Calculated properties

PtNaP (No. 187) / DFT (PBEsol) / heat of formation: -0.49 eV atom⁻¹
NbTl2NaTe4 (No. 121) / r2SCAN+rVV10 / heat of formation: -0.51 eV atom⁻¹
AuPb2CaO6 (No. 65) / DFT (PBEsol) / heat of formation: -1.25 eV atom⁻¹
InKS2 (No. 122) / r2SCAN meta-GGA / heat of formation: -1.13 eV atom⁻¹
AuAg3I4 (No. 215) / r2SCAN+rVV10 / heat of formation: -0.14 eV atom⁻¹
LiBe2H3I2 (P321) / vdW-DF-cx / heat of formation: -0.45 eV atom⁻¹
Zn2Ga2Te3Cl4 (P1) / r2SCAN+rVV10 / heat of formation: -0.93 eV atom⁻¹
LiGaPo2 (I-42d) / r2SCAN+rVV10 / heat of formation: -0.48 eV atom⁻¹